Simulation summary

At the rev-vdW-DF2 level, a supported Sn_4 cluster on a single layer of MoSe₂ (most stable configuration found, no reaction with the surface) (remark: the same calculation in r2SCAN+rVV10 missed its lab check; a much lower form may have been missed; the heaped form may be barely stable, or a saddle; the flat form isn't level) shows a binding energy per atom relative to isolated adatoms (positive = bound) of 1.41 eV, an E_detach (one atom to an isolated adatom) of 2.14 eV and an energy required to break up into separate 2- and 2-atom clusters on the surface of 2.19 eV.

According to r²SCAN molecular dynamics, the recoil ejection of MgF from the surface of MgO(100) after 2.8 per nm² O-to-2 F replacements on the bare surface (kick along the outward normal to the group MgF as a whole with ligands that it shared with its neighbours, which has 3 Mg-F and 1 F-Mg bonds to the surface and whose Mg is outermost, 1.41 nm² cell at 0 K, one trajectory after a recoil of 15.66 eV) has a ΔE_pot(t = 6.51 fs) of 0.88 eV, a ΔE_pot(t = 13.23 fs) of 2.65 eV, a ΔE_pot(t = 20.01 fs) of 4.31 eV, a ΔE_pot(t = 26.69 fs) of 5.41 eV, a ΔE_pot(t = 35.38 fs) of 6.25 eV and a ΔE_pot(t = 44.93 fs) of 6.73 eV.

At the HSE06+D3(BJ) level, interstitial oxygen close to the interface of a-HfO₂ on 1L WSe₂ (0.2 Å into the monolayer WSe2 from interface 1, bonded to 1 Hf + 1 Se at charge 0, bonded to 3 Hf at charge -2) (remark: one site in one model; one charge is only metastable; the defect moves or rebonds away from this site; its depth differs with its charge; this method missed its lab check) shows a 0/-2 transition energy above the valence-band top of single-layer WSe₂ of -0.03 eV, a depth of the (0/-2) trap level below the conduction band edge of monolayer WSe₂ of 1.78 eV, a defect level (0/-2) above EV of a-HfO₂ of 2.33 eV, a CTL (0/-2) depth below the a-HfO₂ CBM of 3.22 eV, a -1/-2 transition energy above the valence-band top of single-layer WSe₂ of -1.22 eV and a depth of the (-1/-2) trap level below the conduction band edge of monolayer WSe₂ of 2.97 eV.

According to r²SCAN+rVV10, Zn/Nb-substituted BaTiO₃ in the perovskite structure (1 Ti-site Zn and 2 Ti-site Nb per 8 f.u.) (stress-free monoclinic Cm phase, most stable ordering found, pseudocubic frame with a ≤ b ≤ c) (remark: not checked against measurements; the cell is polar, so this may be a frozen ferroelectric's response; includes local shifts around the defects) has a point-charge polarization with formal ionic charges of 17.6 μC cm⁻².

According to HSE06 on r²SCAN geometries, an In atom (bonded to 6 O; 2.61 Å from the defect) at interstitial H (charge +1; as a hydroxyl; nearest metals Ga at 2.3 Å, In at 2.6 Å, In at 2.6 Å, Ga at 2.7 Å and Ga at 2.7 Å) in amorphous In-Ga oxide (In:Ga = 1:2) (remark: such values missed their lab check, which had only other elements; a learned potential made the glass; the sign means little, as η is near 1) has a ¹¹⁵In C_Q of 218 MHz.

At the rev-vdW-DF2 level, an ordered monolayer of the silanetriol C6H8O3Si (O-H* + R-Si(OH)3 → O-Si(OH)2R* + H2O, R = phenyl) on hydroxylated monoclinic ZrO2(-111), with 4.5 bridging OH per nm² (2.25 molecules per nm², 1 per cell) (remark: this kind of calculation missed its lab check; such changes were mostly too negative; the silanes aren't cross-linked; protons moved, so the layer isn't quite the equation's product; includes a rearrangement of the surface) shows a change in work function after coating, taken as the vacuum-level step with band bending neglected of -0.62 eV.

According to transition-state theory on r²SCAN+rVV10 with PBEsol's prefactor, a lone Fe ad-atom on Pd(111) (remark: this method missed its lab check on barriers; the slab's magnetism may be an artefact; only a scale, as the barrier is under 3 kT) has a single-path hopping rate in the most favorable direction at 400 °C of 2.8e+11 s⁻¹.

At the B3LYP-D4/C-PCM level, the second TS for breaking the Si-Si bond of SiH₂F-SiH₃ (model cluster for silicon) by NH₂O⁻ in water (3 further explicit waters, etchant at 1 mol/L, associative path; at this point: Si-O forms) shows an interatomic distance r(Si-Si) for the bond to the departing group of 2.416 Å, an unsigned wavenumber of the imaginary mode of 78 cm^-1, a Si···O distance for the bond being formed of 2.377 Å and an angle θ between the incipient bond and the bond to the leaving group (LG) of 86 °.

According to harmonic transition-state theory on r²SCAN+rVV10//rev-vdW-DF2, the dissociation of adsorbed H₂O into adsorbed OH and H on Rh(111) at an EtCp precoverage of 1.9 nm⁻² (simulation cell of 1.57 nm² in the surface plane) (remark: the same calculation in rev-vdW-DF2 missed its lab check on clean surfaces' barriers; the slab's lower magnetic state isn't used) has a lg(k_fwd/s⁻¹) at 200 °C of 5.5, a lg(k_fwd/s⁻¹) at 300 °C of 6.5, a lg(k_fwd/s⁻¹) at 400 °C of 7.2, a log10 of the reverse reaction rate per site in s⁻¹ at unit coverages and 300 °C of 5.3 and a log10 of the reactive uptake coefficient at 300 °C, excluding site blocking by the layer of -3.6.

At the optB88-vdW//rev-vdW-DF2 level, CH₃NC(CH₃)NCH₂(ads) → CH₃NC(CH₂)NCH₂(ads) + H(ads) on Al/Cu-terminated η2-CuAl(001) in the b < c < a axis setting (remark: the same calculation in rev-vdW-DF2 missed its lab check) shows a barrier height from the adsorbed reactant to the transition state of 1.51 eV and a transition-state energy referenced to the vapour-phase reactant of -2.27 eV.

According to HISS, a Co-for-Sn substitution in cassiterite (SnO₂) (overall spin moment 3 μB when the defect charge is 0, 4 μB when it is -1, metastable arrangement when it is 0) (remark: from an extrapolated curve; such barriers missed their lab check, and real ones can be far lower) has a classical barrier for hole capture at charge state -1 (configuration-coordinate diagram) of 0.01 eV.

According to rev-vdW-DF2 with spin-orbit coupling, a parallel bilayer of CdI2-type ZnCl2 on GaS in AbbA CaB stacking (sites lettered from the bottom, anions in capitals, strained to a common lattice) (remark: not checked against measurements) has a theoretical band gap of 2.5 eV.

At the RPBE level, an O vacancy near the SiO₂/Al₀.₂₅Ga₀.₇₅N interface, polar faces of Al₀.₂₅Ga₀.₇₅N (3.0 Å into the amorphous SiO2 from interface 1, the metal face, (0001), of Al0.25Ga0.75N against SiO2, total charge 0, reaction: Si-Si + H2O → Si-OH + H-Si) (remark: one path at one site in one model; may include a change elsewhere in the stack; not checked against measurements) shows a forward energy barrier of 3.05 eV, an energy of the transition state relative to the final state of 2.53 eV and a reaction energy ΔEr (EFS − EIS) of 0.52 eV.

At the DFT-r2SCAN level, a N-for-O substitution next to a Ge-for-Si substitution in low quartz (SiO₂) (ground-state configuration in each charge state) (remark: not checked against measurements) shows a relaxation volume ΔV_rel of the 0 charge state of 5.6 Å^3.

According to RPBE//rev-vdW-DF2, the reaction AlH(CH3)2* → Al(CH3)2* + H* on Al-terminated γ-TiAl(110) precovered with 17.5 F per nm² (1.37 nm² cell) (remark: this method puts whole depositions too far uphill; the surface itself rearranges; an adsorbed state may be short-lived; it may split as it lands; the layer has a lower arrangement that the search missed; the search may have missed a lower arrangement of the layer; may include a further rebuilding of the surface) has a reaction energy at infinite separation of the adsorbed species of -0.89 eV.

At the r²SCAN-D4//ωB97X-D3(BJ) level, the product complex of the vapor-phase ligand redistribution WH(O)F₃ + SiH₄ → WH₂(O)F₂ + SiH₃F (spin multiplicity 1) (remark: not checked against measurements) shows an enthalpy change from the free reactants at 298 K of -18.4 kJ mol⁻¹.

At the r²SCAN ΔSCF on r²SCAN+rVV10 geometries level, a Co atom (in C11H10Co2O5; bonded to 4 C, and to 4 Co of the surface) of the adsorbed product of the step CCTBA → CO* + C11H10Co2O5* (CCTBA dissociates at its Co-C bond) on bare Co(0001) (coverage 1.19 per nm²) (remark: its lab check passed, but had no case like this; its calibration, in a metal, may not carry over; the product may have lower forms; about the mean of a spin-split line; less sure for a transition metal in a compound) shows a Co 2p3/2 core-level binding energy (CLBE, Fermi-level reference, aligned to one measured peak) of 778.98 eV.

According to DFT-HSE06, an Os-for-Hf substitution in monoclinic HfO₂ (charge -1, spin 1/2, about C1 symmetry, nucleus: O with 3 Hf at 2.07 to 2.12 Å, 2.69 Å from the atom with the most spin) has a spin-up minus spin-down p occupation in the atom's PAW sphere of 0.033 electrons.

According to DD-PBE0, O-site Cl in amorphous Ga-Zn mixed oxide ([Ga]:[Zn] = 5:1) (site-averaged) (remark: a learned potential made the glass; not checked against measurements; the sites that gave a value needn't be typical) has an energy of the oxygen vacancy filling reaction with half a molecule of Cl₂ (defect charge +2 unfilled and +1 filled, Fermi level at the conduction band minimum, negative if favoured) of -2.29 eV.

At the DFT-r2SCAN level, a Zn atom (with a share of the trapped electrons; neighbours O at 1.95, 1.98 and 2.06 Å; nearest metal In at 2.75 Å; 2.77 Å from the defect) at interstitial H (charge -1; as a hydroxyl; nearest metals Zn at 2.4 Å, Zn at 2.5 Å, Zn at 2.8 Å, Zn at 2.8 Å and Zn at 2.8 Å) in amorphous indium zinc oxide with an atomic In:Zn ratio of 1:1 (remark: not checked against measurements; a learned potential made the glass; it may ionize in a larger cell; metals trap two of the electrons, and in HSE06 such forms are almost never as stable as charge +1; without the cell's charged background, about 0.2 eV higher per unit of positive charge; with the core hole its sign may differ) shows an initial-state Zn 1s binding energy relative to the average for zinc in the defect-free film of 0.70 eV and an initial-state Zn 1s core-level binding energy shift relative to the same atom in the defect-free structure of 0.94 eV.

At the DFT-r2SCAN level, an In atom (bonded to 6 O; 3.72 Å from the defect) at interstitial H (charge -1; as H on metal; nearest metals Zn at 1.6 Å, In at 1.9 Å, Ga at 2.8 Å, In at 2.9 Å and Ga at 3.0 Å) in a-InGaZnO (In:Ga:Zn = 4:1:1) (remark: not checked against measurements; a learned potential made the glass; usually not the lowest form at this charge; includes a lasting rearrangement of the glass; without the cell's charged background, about 0.2 eV higher per unit of positive charge; with the core hole its sign may differ) shows an initial-state In 1s binding energy relative to the average for indium in the defect-free film of -0.63 eV and an initial-state In 1s core-level binding energy shift relative to the same atom in the defect-free structure of -0.04 eV.

According to DFT-r2SCAN, a Li-for-Be substitution next to a F-for-O substitution in wurtzite BeO (in the q = 0 charge state) (remark: such values missed their lab check) has an initial-state chemical shift of the oxygen 1s binding energy for one atom 2.2 Å from the centre of the defect, referenced to the perfect lattice of -0.89 eV, an O 1s binding-energy shift from the defect-free crystal in the initial-state approximation (average of 2 atoms 2.3 Å from the defect center) of -0.97 eV, an O 1s binding-energy shift from the defect-free crystal in the initial-state approximation (average of 2 atoms 3.2 Å from the defect center) of 0.29 eV and an O 1s binding-energy shift from the defect-free crystal in the initial-state approximation (average of 2 atoms 3.4 Å from the defect center) of 0.28 eV.

According to rev-vdW-DF2, the reaction H2* → 2 H* on Ru(0001) precovered with 1.3 cymene per nm² (1.59 nm² cell, cymene: p-cymene) (remark: this method missed its lab check on clean surfaces' barriers; any barrier to entering the layer is left out; the top lies below the separated reactants or products) has a transition-state energy referenced to the vapour-phase reactant of -0.46 eV.

At the level of a mean-field microkinetic model on rev-vdW-DF2 (worse than guessing on published processes), RhSi deposition by thermal ALD on (011)-oriented, silicon-terminated RhSi (isostructural with MnP, b < a < c) exposed to [RhCl(CO)₂]2 and then SiH₃CH₃ in each cycle (doses: 10 Pa for 2 s then 100 Pa for 10 s, with 5 s purges) (remark: this model missed its lab check; growth from the precursor alone may be false; the model has no sink for the precursor's carbon, so any that stays limits growth; some by-products' volatility is assumed; saturation is unsure, as dense layers rebuild the surface; self-limited growth, with solid C favoured) shows a net Rh gain per ALD cycle at a substrate temperature of 200 °C of 6.6 atoms/nm² and a net Si gain per ALD cycle at a substrate temperature of 200 °C of 4.7 atoms/nm².

According to HSE06 on r²SCAN geometries, an In atom (bonded to 6 O; 2.66 Å from the defect) at interstitial H (charge +1; as a hydroxyl; nearest metals Zn at 2.4 Å, Zn at 2.5 Å, In at 2.7 Å, In at 2.7 Å and Zn at 3.0 Å) in amorphous indium zinc oxide with an atomic In:Zn ratio of 1:2 (remark: such values missed their lab check, which had only other elements; a learned potential made the glass) has a ¹¹⁵In C_Q of 242 MHz.

According to r²SCAN+rVV10, one N2 molecule in amorphous-phase GeS₂ (most favorable site in one cell, center to nearest glass atom 3.79 Å before insertion, shortest contact after insertion 3.41 Å for N–S, no thermal motion) (remark: a learned potential made the glass) has a net AIM charge on the molecule of -0.03 e, a molecular bond length d of 1.113 Å, a max. atomic displ. (host atoms) of 0.05 Å and a distortion energy of the glass matrix of 0.00 eV.

At the RPBE level, O diffusion along the coincidence interface of Cu(111) with Al-terminated α-Al2O3(0001) (matched at 13:4 surface cells, rotated by 13.9°, Al2O3 strained by -4.2% and -4.2%) (remark: the same calculation in r2SCAN missed its lab check; an idealized interface; the cell's two interfaces act on each other across the thin layer) shows an O interstitial migration barrier along [1̄01] of 1.91 eV and an O interstitial migration barrier along [12̄1] of 1.91 eV.

According to DFT-r2SCAN, an In atom (bonded to 6 O; 2.80 Å from the defect) at interstitial H (charge +1; as a hydroxyl; nearest metals Ga at 2.4 Å, In at 2.6 Å, In at 2.7 Å, In at 2.8 Å and In at 3.1 Å) in amorphous indium gallium oxide with an atomic In:Ga ratio of 3:1 (remark: such values missed their lab check, which had only other elements; a learned potential made the glass) has a ¹¹⁵In C_Q of -239 MHz and a quadrupolar asymmetry parameter ηQ of 0.45.

According to DFT-PBEsol, Hf₀.₅Zr₀.₅O₂:Y,F (P21/c monoclinic) with 12.5% cation-site Y and 6.25% anion-site F (zero stress, one Hf₁₄Zr₁₄Y₄O₆₀F₄ special quasirandom structure (SQS)) has a mean static dielectric constant at fixed strain of 18.4, a lowest principal clamped static permittivity ε^S of 15.7, a middle principal static relative permittivity at fixed strain of 19.2 and a largest principal static dielectric constant at fixed strain of 20.3.

According to rev-vdW-DF2//r²SCAN+rVV10, the ligand transfer F* + SiCl(CH3)3 → Cl* + SiF(CH3)3, which hands Cl to a top Al atom (originally bonded to 5 F) on (011̄2) surface of α-AlF₃ at its pentacoordinate site (lateral cell area of 1.92 nm²) (remark: r2SCAN+rVV10 missed its lab check on barriers; a more strongly bound state lies off this path; the ligand ends on another atom) has an overall activation energy with desorption included, taken as the largest climb from any state to a later one of 0.96 eV.

According to r²SCAN+rVV10, a single Mg adatom on TiN(111), with a full layer of O in the places of the next N (remark: an idealized termination) has an adatom–O bond length (shortest) at the most stable site of 1.94 Å, a Δz from the clean surface's topmost atom, at the most stable binding site of 1.18 Å, a Bader charge at the preferred adsorption site of 1.74 e and a size of the adatom's Hirshfeld spin moment at its lowest-energy binding site of 0.00 Bohr magnetons.

According to HSE06-D3(BJ) on r²SCAN+rVV10 geometries, a bilayer of WSiGeN4 (N-Si-N-W-N-Ge-N from the bottom) on WSi2N4 midway between AbBcBbA BaAcAaB and AbBcBbA CbBaBbC stacking (sites lettered from the bottom, anions in capitals, strained to a common lattice) (remark: not checked against measurements; sensitive to the layer spacing, which this method didn't relax) has a total energy minus that of the AbBcBbA BaAcAaB stacking of 56.49 meV per unit cell.